DFT results

We ran PBEsol+D3(BJ) on CsCd₄Bi₃ (P4/mmm) (remark: doubtful: it relaxed to a cell whose proportions differ from the given one's by over 8%) and found that its density of states within about 0.2 eV of the Fermi level is 0.209 states/eV per atom.